{"formula": "Sn0.64Zn0.22Ge0.14O1.78 glass", "xc": "r²SCAN+rVV10", "remark": "a learned potential made the glass", "gravimetric density [g/cc]": 6.204, "E-modulus [GPa]": 111, "average cation CN": 5.46, "mean bond length [Å]": 2.029, "E_form [eV/atom]": -1.71}
{"formula": "Te0.41Ge0.27Se0.22Sb0.1 glass", "xc": "r²SCAN with HSE06's shift", "remark": "a learned potential made the glass; this method failed a lab check: Tauc gap, between like materials", "theoretical Tauc gap [eV]": 0.753}
{"formula": "ZnGaInOx glass (Zn:Ga:In = 60:28:12)", "xc": "r²SCAN+rVV10", "remark": "a learned potential made the glass", "gravimetric density [g/cc]": 5.648, "E-modulus [GPa]": 94.5, "average cation CN": 4.44, "mean bond length [Å]": 1.982, "E_form [eV/atom]": -1.72}
{"formula": "silicon zirconium oxynitride glass (Zr/(Si+Zr) = 0.1, N/(N+O) = 0.76)", "xc": "r2SCAN", "remark": "a learned potential made the glass", "low-frequency dielectric constant": 9.35}
{"formula": "amorphous Si50P26B24 oxide", "xc": "r²SCAN+rVV10", "remark": "a learned potential made the glass", "gravimetric density [g/cc]": 2.259, "E-modulus [GPa]": 53.8, "average cation CN": 3.82, "mean bond length [Å]": 1.550, "E_form [eV/atom]": -2.66}
{"formula": "silicon-nitrogen-hydrogen glass (46 at.% Si, 33 at.% N and 21 at.% H, 2.543 g/cc)", "xc": "r²SCAN+rVV10", "remark": "a learned potential made the glass", "E-modulus [GPa]": 151, "mean bond length [Å]": 1.893, "E_form [eV/atom]": -0.525, "P [GPa]": 1.9}
{"formula": "Se0.55Ge0.38As0.07 glass", "xc": "r²SCAN with HSE06's shift", "remark": "a learned potential made the glass; this method failed a lab check: Tauc gap, between like materials", "theoretical Tauc gap [eV]": 1.17}
{"formula": "InSnZnOx glass (In:Sn:Zn = 60:21:19)", "xc": "r2SCAN", "remark": "a learned potential made the glass", "low-frequency dielectric constant": 15.2}
{"formula": "amorphous Al36Hf24Ti22Ta18 oxide", "xc": "r²SCAN+rVV10", "remark": "a learned potential made the glass", "gravimetric density [g/cc]": 6.062, "E-modulus [GPa]": 130, "average cation CN": 5.49, "mean bond length [Å]": 1.959, "E_form [eV/atom]": -3.31}
{"formula": "Hf0.88Al0.12O1.94 glass", "xc": "r²SCAN+rVV10", "remark": "a learned potential made the glass", "gravimetric density [g/cc]": 9.084, "E-modulus [GPa]": 157, "average cation CN": 6.32, "mean bond length [Å]": 2.089, "E_form [eV/atom]": -3.68}
{"formula": "silicon aluminum calcium oxynitride glass (Al/(Si+Al+Ca) = 0.25, Ca/(Si+Al+Ca) = 0.12, N/(N+O) = 0.36)", "xc": "r²SCAN with HSE06's shift", "remark": "a learned potential made the glass", "theoretical Tauc gap [eV]": 5.30, "refractive index n at λ = 633 nm": 1.747}
{"formula": "Al0.54B0.25Si0.16Sr0.05O1.56 glass", "xc": "r²SCAN+rVV10", "remark": "a learned potential made the glass", "gravimetric density [g/cc]": 2.750, "E-modulus [GPa]": 91.0, "average cation CN": 4.20, "mean bond length [Å]": 1.767, "E_form [eV/atom]": -3.01}
{"formula": "Te0.87Ge0.13 glass", "xc": "r2SCAN", "remark": "a learned potential made the glass", "low-frequency dielectric constant": 31.6}
{"formula": "Si0.46Mg0.22Al0.17Zr0.15O1.7 glass", "xc": "r²SCAN+rVV10", "remark": "a learned potential made the glass", "gravimetric density [g/cc]": 3.085, "E-modulus [GPa]": 90.4, "average cation CN": 4.56, "mean bond length [Å]": 1.845, "E_form [eV/atom]": -3.10}
{"formula": "Al0.68B0.11Ge0.11Y0.1O1.56 glass", "xc": "r²SCAN with HSE06's shift", "remark": "a learned potential made the glass", "theoretical Tauc gap [eV]": 5.47, "refractive index n at λ = 633 nm": 1.714}
{"formula": "amorphous Pb19Al15La15Te51 oxide", "xc": "r²SCAN+rVV10", "remark": "a learned potential made the glass", "gravimetric density [g/cc]": 5.901, "E-modulus [GPa]": 45.6, "average cation CN": 4.76, "mean bond length [Å]": 2.180, "E_form [eV/atom]": -1.85}
{"formula": "Si0.51Ba0.35B0.14O1.58 glass", "xc": "r2SCAN", "remark": "a learned potential made the glass", "low-frequency dielectric constant": 8.81}
{"formula": "amorphous Si50Al25P25 oxide", "xc": "r2SCAN", "remark": "a learned potential made the glass", "low-frequency dielectric constant": 4.50}
{"formula": "Si0.68B0.32O1.84 glass", "xc": "r²SCAN with HSE06's shift", "remark": "a learned potential made the glass", "theoretical Tauc gap [eV]": 8.26, "refractive index n at λ = 633 nm": 1.459}
{"formula": "Bi0.65W0.35O2.02 glass", "xc": "r²SCAN with HSE06's shift", "remark": "a learned potential made the glass", "theoretical Tauc gap [eV]": 3.46, "refractive index n at λ = 633 nm": 2.111}
{"formula": "Ge0.36Si0.29Se0.28S0.07 glass", "xc": "r²SCAN+rVV10", "remark": "a learned potential made the glass", "gravimetric density [g/cc]": 3.959, "E-modulus [GPa]": 51.4, "mean coordination number ⟨r⟩": 3.29, "mean bond length [Å]": 2.389, "E_form [eV/atom]": -0.0839}
{"formula": "amorphous Zn36In24Sn22Mg18 oxide", "xc": "r2SCAN", "remark": "a learned potential made the glass", "low-frequency dielectric constant": 13.9}
{"formula": "amorphous Al59Zr26Y10La5 oxynitride with 46% N", "xc": "r²SCAN+rVV10", "remark": "a learned potential made the glass", "gravimetric density [g/cc]": 4.271, "E-modulus [GPa]": 143, "average cation CN": 4.83, "mean bond length [Å]": 2.042, "E_form [eV/atom]": -2.48}
{"formula": "La0.52Hf0.26Ta0.22O1.85 glass", "xc": "r2SCAN", "remark": "a learned potential made the glass", "low-frequency dielectric constant": 21.3}
{"formula": "amorphous Al51Si49 oxide", "xc": "r2SCAN", "remark": "a learned potential made the glass", "E_form [eV/atom]": -3.004}
{"formula": "W-Zr glass (40 at.% Zr, balance W)", "xc": "r2SCAN", "remark": "a learned potential made the glass", "gravimetric density [g/cc]": 12.79, "mean coordination number ⟨r⟩": 12.7, "mean bond length [Å]": 3.018, "E_form [eV/atom]": 0.264}
{"formula": "Se0.81As0.19 glass", "xc": "HSE06", "remark": "a learned potential made the glass", "theoretical electronic gap not counting tail states [eV]": 2.14}
{"formula": "ZnInSnOx glass (Zn:In:Sn = 70:17:13)", "xc": "r2SCAN", "remark": "a learned potential made the glass", "low-frequency dielectric constant": 13.5}
{"formula": "Se0.41Te0.28Sb0.19Ge0.12 glass", "xc": "r²SCAN with HSE06's shift", "remark": "a learned potential made the glass; this method failed a lab check: Tauc gap, between like materials", "theoretical Tauc gap [eV]": 1.12}
{"formula": "zirconium hafnium oxynitride glass (Hf/(Zr+Hf) = 0.43, N/(N+O) = 0.5)", "xc": "r²SCAN+rVV10", "remark": "a learned potential made the glass", "gravimetric density [g/cc]": 7.518, "E-modulus [GPa]": 158, "average cation CN": 5.96, "mean bond length [Å]": 2.154, "E_form [eV/atom]": -2.64}
{"formula": "Te0.566Ge0.18As0.13Se0.124 glass", "xc": "r²SCAN+D3", "remark": "a learned potential made the glass", "E_form [eV/atom]": 0.0356}
{"formula": "amorphous Si72B28 oxynitride with 24% N", "xc": "r2SCAN", "remark": "a learned potential made the glass", "low-frequency dielectric constant": 4.15}